1. cobalt-zirconium-chromium amorphous alloy (73 at.% Co, 20 at.% Zr and 7 at.% Cr): r2SCAN meta-GGA (remark: a learned potential made the glass) phonon heat capacity C_v(100 K) in the harmonic approximation 0.231 J/(g K), phonon heat capacity C_v(150 K) in the harmonic approximation 0.299 J/(g K), phonon heat capacity C_v(200 K) in the harmonic approximation 0.331 J/(g K), phonon heat capacity C_v(250 K) in the harmonic approximation 0.349 J/(g K), phonon heat capacity C_v(300 K) in the harmonic approximation 0.359 J/(g K), phonon heat capacity C_v(400 K) in the harmonic approximation 0.369 J/(g K)
2. cobalt-iron-boron-phosphorus amorphous alloy (58 at.% Co, 5 at.% Fe, 12 at.% B and 25 at.% P): r2SCAN meta-GGA (remark: a learned potential made the glass) phonon heat capacity C_v(100 K) in the harmonic approximation 0.220 J/(g K), phonon heat capacity C_v(150 K) in the harmonic approximation 0.325 J/(g K), phonon heat capacity C_v(200 K) in the harmonic approximation 0.391 J/(g K), phonon heat capacity C_v(250 K) in the harmonic approximation 0.434 J/(g K), phonon heat capacity C_v(300 K) in the harmonic approximation 0.461 J/(g K), phonon heat capacity C_v(400 K) in the harmonic approximation 0.493 J/(g K)
3. amorphous germanium-tellurium-selenium-sulfur (20 at.% Ge, 50 at.% Te, 25 at.% Se and 5 at.% S): r²SCAN+rVV10 (remark: a learned potential made the glass) phonon heat capacity C_v(500 K) in the harmonic approximation 0.246 J/(g K), phonon heat capacity C_v(600 K) in the harmonic approximation 0.247 J/(g K)
4. cobalt-tantalum-boron amorphous alloy (72 at.% Co, 5 at.% Ta and 23 at.% B): r2SCAN meta-GGA (remark: a learned potential made the glass) phonon heat capacity C_v(500 K) in the harmonic approximation 0.434 J/(g K), phonon heat capacity C_v(600 K) in the harmonic approximation 0.442 J/(g K)
5. ZrCu amorphous alloy: r2SCAN meta-GGA (remark: a learned potential made the glass) phonon heat capacity C_v(100 K) in the harmonic approximation 0.225 J/(g K), phonon heat capacity C_v(150 K) in the harmonic approximation 0.271 J/(g K), phonon heat capacity C_v(200 K) in the harmonic approximation 0.292 J/(g K), phonon heat capacity C_v(250 K) in the harmonic approximation 0.302 J/(g K), phonon heat capacity C_v(300 K) in the harmonic approximation 0.308 J/(g K), phonon heat capacity C_v(400 K) in the harmonic approximation 0.314 J/(g K)
6. amorphous indium-tellurium-selenium (8 at.% In, 20 at.% Te and 72 at.% Se): r²SCAN+rVV10 (remark: a learned potential made the glass) phonon heat capacity C_v(500 K) in the harmonic approximation 0.269 J/(g K), phonon heat capacity C_v(600 K) in the harmonic approximation 0.270 J/(g K)
7. a-Hf16.4W8.9Ba7.6O67.1: r²SCAN+rVV10 (remark: a learned potential made the glass) phonon heat capacity C_v(100 K) in the harmonic approximation 0.138 J/(g K), phonon heat capacity C_v(150 K) in the harmonic approximation 0.191 J/(g K), phonon heat capacity C_v(200 K) in the harmonic approximation 0.231 J/(g K), phonon heat capacity C_v(250 K) in the harmonic approximation 0.261 J/(g K), phonon heat capacity C_v(300 K) in the harmonic approximation 0.284 J/(g K), phonon heat capacity C_v(400 K) in the harmonic approximation 0.314 J/(g K)
8. a-Ta19.3Zr6Ti4.8O69.9: r²SCAN+rVV10 (remark: a learned potential made the glass) phonon heat capacity C_v(500 K) in the harmonic approximation 0.407 J/(g K), phonon heat capacity C_v(600 K) in the harmonic approximation 0.422 J/(g K)
9. a-SiC:H (76 at.% Si, 6 at.% C and 18 at.% H, ρ = 2.363 g/cm³): r²SCAN+rVV10 (remark: a learned potential made the glass; the alloy has partly unmixed) phonon heat capacity C_v(500 K) in the harmonic approximation 0.925 J/(g K), phonon heat capacity C_v(600 K) in the harmonic approximation 0.962 J/(g K)
10. a-Hf12.2La9.5Sr9.5Al8.3O60.6: r²SCAN+rVV10 (remark: a learned potential made the glass) phonon heat capacity C_v(100 K) in the harmonic approximation 0.163 J/(g K), phonon heat capacity C_v(150 K) in the harmonic approximation 0.233 J/(g K), phonon heat capacity C_v(200 K) in the harmonic approximation 0.285 J/(g K), phonon heat capacity C_v(250 K) in the harmonic approximation 0.324 J/(g K), phonon heat capacity C_v(300 K) in the harmonic approximation 0.352 J/(g K), phonon heat capacity C_v(400 K) in the harmonic approximation 0.387 J/(g K)
11. a-Zn13.2Al12.8In11.1Ga5.5O57.4: r²SCAN+rVV10 (remark: a learned potential made the glass) phonon heat capacity C_v(500 K) in the harmonic approximation 0.583 J/(g K), phonon heat capacity C_v(600 K) in the harmonic approximation 0.604 J/(g K)
12. cobalt-iron-yttrium amorphous alloy (59 at.% Co, 28 at.% Fe and 13 at.% Y): r2SCAN meta-GGA (remark: a learned potential made the glass) phonon heat capacity C_v(100 K) in the harmonic approximation 0.238 J/(g K), phonon heat capacity C_v(150 K) in the harmonic approximation 0.310 J/(g K), phonon heat capacity C_v(200 K) in the harmonic approximation 0.345 J/(g K), phonon heat capacity C_v(250 K) in the harmonic approximation 0.364 J/(g K), phonon heat capacity C_v(300 K) in the harmonic approximation 0.375 J/(g K), phonon heat capacity C_v(400 K) in the harmonic approximation 0.387 J/(g K)
13. a-Al21Y12Si5.8O61.2: r²SCAN+rVV10 (remark: a learned potential made the glass) phonon heat capacity C_v(100 K) in the harmonic approximation 0.215 J/(g K), phonon heat capacity C_v(150 K) in the harmonic approximation 0.346 J/(g K), phonon heat capacity C_v(200 K) in the harmonic approximation 0.455 J/(g K), phonon heat capacity C_v(250 K) in the harmonic approximation 0.542 J/(g K), phonon heat capacity C_v(300 K) in the harmonic approximation 0.610 J/(g K), phonon heat capacity C_v(400 K) in the harmonic approximation 0.703 J/(g K)
14. a-SiCN:H (64 at.% Si, 10 at.% C, 18 at.% N and 8 at.% H, ρ = 2.535 g/cm³): r²SCAN+rVV10 (remark: a learned potential made the glass) phonon heat capacity C_v(500 K) in the harmonic approximation 0.940 J/(g K), phonon heat capacity C_v(600 K) in the harmonic approximation 0.989 J/(g K)
15. a-Ta18.7Al5.7Zr5.7Ba1.6O68.3: r²SCAN+rVV10 (remark: a learned potential made the glass) phonon heat capacity C_v(100 K) in the harmonic approximation 0.143 J/(g K), phonon heat capacity C_v(150 K) in the harmonic approximation 0.212 J/(g K), phonon heat capacity C_v(200 K) in the harmonic approximation 0.267 J/(g K), phonon heat capacity C_v(250 K) in the harmonic approximation 0.309 J/(g K), phonon heat capacity C_v(300 K) in the harmonic approximation 0.340 J/(g K), phonon heat capacity C_v(400 K) in the harmonic approximation 0.383 J/(g K)
16. a-Zr19La10.9Hf5.3O64.9: r²SCAN+rVV10 (remark: a learned potential made the glass) phonon heat capacity C_v(100 K) in the harmonic approximation 0.162 J/(g K), phonon heat capacity C_v(150 K) in the harmonic approximation 0.243 J/(g K), phonon heat capacity C_v(200 K) in the harmonic approximation 0.303 J/(g K), phonon heat capacity C_v(250 K) in the harmonic approximation 0.346 J/(g K), phonon heat capacity C_v(300 K) in the harmonic approximation 0.376 J/(g K), phonon heat capacity C_v(400 K) in the harmonic approximation 0.414 J/(g K)